| Formula | Space group | System | Functional | Remark | Result |
|---|---|---|---|---|---|
| FeRh2Al8 | - | (001) film, about 11 Å thick (on the ordered crystal's own axes), with In for the outermost Al | r²SCAN | doubtful | spin polarization around the Fermi energy 24.47 %; highest spin moment of any atom 1.547 Bohr magnetons |
| CoPt2 | I41/amd | (001) surface, 11.4 Å film | HSE | - | computed band gap Eg 0.00 eV |
| CaSnN2 | I-42d | O replacing N, 1/16 substitution | SCAN+rVV10 | doubtful: it includes the strain energy of another functional's geometry | substitutional energy -2.04 eV |
| YSc2InN4 | Pmmm | neutral N interstitial, 32-atom cell | GGA-PBEsol | - | computed gap between the highest occupied and lowest unoccupied levels 0.000 eV |